DFT results

## heavily bismuth-doped InP (F-43m, 1.2×10²¹ dopant atoms/cm³ on 6.25% of the phosphorus sites), ordered neutral dopants, r2SCAN+rVV10 lattice parameters of the pristine host, spin-orbit coupling neglected
r2SCAN results
remark: not checked against measurements
root-mean-square matrix element for electron scattering by dopants, multiplied by the cell volume, at wavevector transfer 1.07 Å⁻¹ and 0.81 eV from the band edge: 28 eV Å³